Calculated properties

Calculations on the etch step *Ga + *OH + HF(g) + H2O(g) → *Ga-F + H2O(g) + H2O(g) (HF turning OH into H2O, with H2O as the proton's relay) on GaN(10-10) passivated with a single OH on every outermost Ga and a single H on every outermost N (0.99 nm² cell) with r2SCAN+rVV10 yield a zero-point contribution to the activation barrier measured from the adsorbed reactant of -0.10 eV, a zero-point energy correction to the TS energy with respect to the isolated reactants of 0.09 eV, a ZPVE correction to ΔE_coads of the two molecules in the pre-reaction state of 0.19 eV and a ΔE_ZPE (separated reactants → separated products) of 0.00 eV.
Calculations on Al(CH3) adlayer on the Al/Ni-terminated NiAl(110) surface (0.94 nm² cell) with rev-vdW-DF2 (remark: the surface itself rearranges) yield a Φ at 10.7 adsorbates per nm² of 4.24 eV and a mean Bader partial charge summed over each adsorbate, at 10.7 adsorbates per square nanometer of 0.67 e.
With PBE0-D3(BJ), we obtain for gaseous CH3CHNC(CH3)NC(CH2)CH3 a molecular dipole moment of 1.24 D, an ε_HOMO of -6.37 eV, a calculated frontier orbital energy gap of 5.40 eV, a vibrational energy at 0 K of 469.9 kJ/mol and a molar entropy in the standard state at 298 K of 425 J/(mol K).
With HSE06-D3(BJ)//r2SCAN+rVV10, we obtain for the ligand transfer F* + SiHCl(CH3)2 → Cl* + SiHF(CH3)2, which hands Cl to a top Zr atom (originally bonded to 5 F and 3 O) on fluorinated monoclinic ZrO2(-111) surface at a F coverage of 18.0 nm⁻² (1.33 nm² cell) (remark: not checked against measurements; the ligand ends on another atom; the starting site has a lower form; the surface is metastable, as it has a lower form) a net reaction energy including product desorption, relative to the separated reactants of -0.09 eV.
Calculations on the removal of one surface atom as H2O(g) on initially clean amorphous Al2O3 after adsorption of 7.2 HCl/nm² (1.11 nm² cell) with r2SCAN+rVV10 (remark: not checked against measurements; a rebuilt layer, which a real surface needn't reach; an upper bound; one patch of a glass that a learned potential made) yield an energy required for removal at the least strongly held site found, any ligands being taken from the surface of 1.47 eV.
Calculations on Ta_{In} in wurtzite indium nitride with DFT (r2SCAN) yield a nearest-neighbor Ta-N distance (charge state +2) of 1.97 Å and an off-center distance of the Ta dopant, charge state +2 of 0.01 Å.
With B2GP-PLYP-D3(BJ)//ωB97X-D3(BJ), we obtain for the gas-phase EI fragmentation pathway IrClBr + e⁻ → IrBr + Cl⁺ + 2e⁻ (remark: not checked against measurements) a reaction threshold energy from thermochemistry at 0 K of 16.75 eV.
Calculations on the surface step AlH(acac)* → AlH* + acac* on the Cu(111) surface (acac: acetylacetonate) with optB88-vdW//rev-vdW-DF2 (remark: the same calculation in rev-vdW-DF2 missed its lab check) yield an activation barrier relative to the adsorbed reactant of 2.07 eV.
Calculations on Mo_{i} migration in TiSi2 (titanium disilicide) [Fddd] (axes a < b < c) with RPBE on r2SCAN geometries (remark: not checked against measurements) yield a migration energy for three-dimensional diffusion of 1.17 eV, a solution energy at the highest saddle point, relative to bulk Mo of 3.85 eV, an energy cost of the true interstitial over the most stable form, where it replaces a host atom on its site of 0.17 eV and an interstitial migration energy E_m along a path that never takes a substitutional site of 1.01 eV.
Calculations on Sn_Ga near the a-Al2O3/a-InGa3Zn2O8 interface (0.7 Å into the amorphous InGa3Zn2O8 from interface 1) with TASK (remark: one site in one model; shallow levels aren't counted; includes a wider rearrangement of the stack) yield a preferred charge state for a Fermi level at the valence band top of amorphous InGa3Zn2O8 of 1 e and a most stable charge state when E_F lies at the CBM of a-InGa3Zn2O8 of -1 e.
With DFT (r2SCAN), we obtain for interstitial F in zinc-blende AlAs [F-43m] (in the lowest form on its migration path) (remark: not checked against measurements) a relaxation volume in charge state -1 with the Fermi level at the valence band maximum of 4.8 Å^3 and a relaxation volume for q = -1, E_F at the CBM of 7.9 Å^3.
With ωB97X-D3(BJ), we obtain for gaseous GaHBr⁺ (singlet, cation of: bromohydridogallium) an ω_1 (harmonic, 4 modes in ascending order) of 394 cm-1, an ω_2 (harmonic, 4 modes in ascending order) of 463 cm-1, an ω_3 (harmonic, 4 modes in ascending order) of 465 cm-1 and an ω_4 (harmonic, 4 modes in ascending order) of 2186 cm-1.
Calculations on the gas-phase ion-pair formation e⁻ + SiEt2Cl → SiEtCl⁻ + C2H5⁺ + e⁻ with PBE0-D3(BJ)//ωB97X-D3(BJ) (remark: not checked against measurements) yield a reaction threshold energy from thermochemistry at 0 K of 9.51 eV.
Calculations on the gas-phase DI channel e⁻ + SiFClI2 → 2e⁻ + SiFClI⁺ + I with CCSD(T)//ωB97X-D3(BJ) (remark: not checked against measurements) yield a reaction threshold energy from thermochemistry at 0 K of 10.83 eV.
With PBE0-D4//rev-vdW-DF2, we obtain for solid Ga(dmae)2Cl (molecular crystal, space group Pna21, 4 formula units per primitive cell, an ordered model of a disordered crystal) (remark: the same calculation in rev-vdW-DF2 missed its lab check on differences between like compounds; melting and decomposition are ignored; this method overstates metal-organics' vapor pressures, on average over tenfold) a log10 VP (Pa, 25 °C) of -0.6, a log10 VP (Pa, 75 °C) of 1.8, a log10 VP (Pa, 125 °C) of 3.5, a log10 VP (Pa, 175 °C) of 4.8 and a sublimation temperature at 1 Torr vapor pressure of 357 K.
With r2SCAN-D4//ωB97X-D3(BJ), we obtain for the gas-phase dissociative ionization e⁻ + SnMeCl2 → SnMeCl⁺ + Cl + 2 e⁻ (remark: not checked against measurements) a reaction threshold energy from thermochemistry at 0 K of 11.09 eV.
With RPBE//rev-vdW-DF2, we obtain for the reaction MoH2Cp2* → MoHCp2* + H* on Mo(110) precovered with 11.4 NH per nm² (1.75 nm² cell) (remark: it may split as it lands; the reactant is unbound in this method, so this means little) an activation barrier relative to the adsorbed reactant of 2.81 eV.
With RPBE, we obtain for Mo/Ir(111) (single adatom, B step, triangular microfacet) (remark: the same calculation in r2SCAN+rVV10 missed its lab check on metal adatoms) an E_ads(step foot) relative to the gas-phase atom (negative = exothermic) of -5.421 eV.
With ωB97M-V/SMD//B3LYP-D4, we obtain for the wet-etch step in which H3PO4 and H3O⁺ in water jointly break the Si-O bond of the SiO2 cluster model Si(OH)2F-OSiH3 (3 further explicit waters, etchant at 1 mol/L, its parts already together, associative path) (remark: this method missed its lab check; the change with temperature is unreliable) a free energy of activation ΔG_act (80 °C, max. rise from reactants or any prior minimum) of 77.3 kJ/mol, a decadic logarithm of the Eyring–Polanyi rate per bond in s⁻¹ at 80 °C with the pre-formed etchant complex at 1 mol dm⁻³ of 1.4, a free energy of activation ΔG_act (160 °C, max. rise from reactants or any prior minimum) of 94.9 kJ/mol and a decadic logarithm of the Eyring–Polanyi rate per bond in s⁻¹ at 160 °C with the pre-formed etchant complex at 1 mol dm⁻³ of 1.5.
Calculations on a Zn atom (neighbours O at 1.98, 2.00, 2.01 and 2.19 Å; H at 1.66 Å; nearest metal Ga at 3.02 Å; 1.66 Å from the defect) at interstitial H (charge 0; as H on metal; nearest metals Zn at 1.7 Å, Ga at 1.9 Å, In at 2.9 Å, Ga at 3.1 Å and In at 3.1 Å) in amorphous multicomponent oxide with In, Ga and Zn cations in a mole ratio of 2:2:1 with DFT (r2SCAN) (remark: a learned potential made the glass; the structure isn't a minimum in HSE06; this form is never the stable one in HSE06) yield a site-projected s spin magnetisation (PAW sphere) of -0.005 electrons, a p-orbital spin population in the atom's PAW sphere of 0.008 electrons and a spin-up minus spin-down d occupation in the atom's PAW sphere of 0.086 electrons.
With RPBE, we obtain for hydrogen adatom on the clean TaC (100) surface (coverage 0.78 per nm²) a shortest bond length between an H atom of the adsorbate and an Ta atom of the surface of 1.83 Å.
Calculations on an O atom (neighbours Zn at 1.85 Å (which has 4 O), Zn at 1.86 Å (4 O), In at 2.02 Å (6 O); 3.45 Å from the defect) at an O vacancy (charge +2; the missing O was bonded to 4 Zn; nearest metals Zn at 2.4 Å, Zn at 2.5 Å, Zn at 2.6 Å, Zn at 2.6 Å and Zn at 3.3 Å) in a-In-Zn-O (cation ratio In:Zn = 1:3) (1 eV broadening, energy scale calibrated to ZnO's measured peak) with r2SCAN with a full core hole (remark: not checked against measurements; a learned potential made the glass; includes a lasting rearrangement of the glass) yield a peak absorption cross section at the oxygen K edge (1st peak out of 5) of 0.74 Mb, an absolute height of the 2nd of 5 peaks in the oxygen K-edge absorption spectrum of 0.75 Mb, an O K-edge absorption cross section at the 3rd of 5 peaks of 0.69 Mb, a σ_peak (O K-edge, peak 4 of 5) of 0.72 Mb and a σ_peak (O K-edge, peak 5 of 5) of 0.50 Mb.
With rev-vdW-DF2, we obtain for cyclo[CCH2CH2CH(O)CHCH2CH2CH]* + * → cyclo[CCH(O)CH2CH2CCHCH2CH2]* + H* over Rh(111) (remark: this method missed its lab check) an activation barrier relative to the adsorbed reactant of 0.18 eV.
Calculations on the etch step (*Ge)GeF3 + HF(g) → *GeH + GeF4(g) (HF breaking the last Ge-Ge back bond; once the site has reacted with 2 HF) on Si0.5Ge0.5(100)-(2×1), with one H on each dimer atom (1.22 nm² cell) with transition-state theory on r2SCAN+rVV10 (remark: this method missed its lab check on barriers; a lower path may exist; one random arrangement of the alloy) yield a log10 r (r in s⁻¹ per free site) from the gas phase at 1 Torr, 25 °C of -23.4, a log10 r (r in s⁻¹ per free site) from the gas phase at 1 Torr, 250 °C of -12.3, a log10 r (r in s⁻¹ per free site) from the gas phase at 1 Torr, 600 °C of -6.2, a lg(k/s⁻¹) at 25 °C, reactant already adsorbed of -20.5, a lg(k/s⁻¹) at 250 °C, reactant already adsorbed of -6.5 and a lg(k/s⁻¹) at 600 °C, reactant already adsorbed of 0.9.
Calculations on the reaction N-H* + GeCl4 → N-GeCl3* + HCl on amorphous Si3N4 with 4.3 NH2 and 4.3 NH per nm² (1.16 nm² cell) with optB88-vdW//r2SCAN+rVV10 (remark: not checked against measurements; its edge-sharing tetrahedra may be unusually reactive; one patch of a glass that a learned potential made; the adsorbed by-product has given its proton to another atom; the slab has a lower form) yield a reaction energy to the adsorbed products, relative to the separated reactants of -0.53 eV and a byproduct desorption energy, E_des of 0.37 eV.
With DFT (r2SCAN), we obtain for Ti-alloyed polar Pca2₁ ZrO2 with Ti on 12.5% of cation sites ((111) film at -2% biaxial strain, one quasi-random Zr28Ti4O64 cell) (remark: not checked against measurements) an ε_r^S (static, mean) of 28.8, an out-of-plane static relative permittivity of the film, strain-clamped of 30.1, an average high-frequency dielectric constant ε_∞ of 5.27, an ε_aa(0) at fixed strain, a being the long axis of 23.6, a static dielectric tensor component ε_22 at constant strain of 30.0 and a static dielectric constant parallel to the polarization axis c at constant strain of 32.8.
Calculations on a Zn atom (bonded to 4 O; 3.74 Å from the defect) at an O vacancy holding one H (charge +1; as H on metal; the missing O was bonded to 1 Ga and 2 Zn; nearest metals Ga at 1.8 Å, Zn at 1.9 Å, Zn at 2.3 Å, Zn at 2.6 Å and Ga at 3.3 Å) in amorphous multicomponent oxide with In, Ga and Zn cations in a mole ratio of 1:3:6 with DFT (r2SCAN) (remark: not checked against measurements; a learned potential made the glass; without the cell's charged background, about 0.2 eV higher per unit of positive charge; with the core hole its sign may differ) yield an initial-state Zn 1s core-level shift (CLS) from the mean Zn binding energy in the defect-free film of 0.64 eV and an initial-state contribution to the Zn 1s binding energy shift, referenced to the same atom with no defect present of 0.04 eV.
With DFT (PBEsol), we obtain for GaN (wurtzite), Mg content 16.7% and Ti content 16.7% of cation sites ((0001) film at 0% biaxial strain, one quasi-random Ga32Mg8Ti8N48 cell) (remark: not checked against measurements) a kt² of 3.9 %.
With CCSD(T)//PBE0-D3(BJ), we obtain for the gas-phase reaction ZrCp2Cl2 + HF → ZrCpFCl2 + CpH (remark: not checked against measurements) a reaction enthalpy ΔH_r at T = 298 K of -5.4 kJ/mol.
With RPBE//r2SCAN+rVV10, we obtain for the removal of one surface atom as ZnCl2(g) on wurtzite ZnO(0001) hydroxylated with 5.6 bridging OH per nm², after substitution of 1.8 OH per nm² by Cl (1.08 nm² cell) (remark: not checked against measurements; a rebuilt layer, which a real surface needn't reach; an upper bound; the polar slab has an unscreened field) an energy required for removal at the least strongly held site found, any ligands being taken from the surface of 2.93 eV.
With DFT (PBEsol), we obtain for ZrO2 in the tetragonal P42/nmc structure with Ga replacing 6.25% of the cations, charge-balanced by vacancies on 1.56% of the O sites (clamped to the polar phase's (111) plane at +1% biaxial strain, in its own lowest orientation, one quasi-random Zr30Ga2O63 cell) (remark: not checked against measurements) a shortest axis of the pseudocubic unit cell of 5.076 Å, an intermediate axis length of the pseudocubic unit cell of 5.080 Å and a largest pseudocubic lattice parameter of 5.202 Å.
Calculations on H-decorated In vacancy near the interface of amorphous Al2O3 on amorphous In3GaZn2O8 (2.3 Å into the amorphous In3GaZn2O8 from interface 1) with hybrid DFT (HSE06) (remark: one site in one model; one charge is only metastable; the glass itself may hold the carrier; this method missed its lab check) yield a thermodynamic transition level ε(0/-1) relative to the valence band maximum of amorphous In3GaZn2O8 of 2.53 eV.